Compound & expt. & Theory & CBM effective mass [m₀] \\
\hline
1T-tin diselenide & electron mass = 0.4 m_e (single crystal, effective mass, n-type, uncertainty 0.2) & rev-vdW-DF2 & 0.26 \\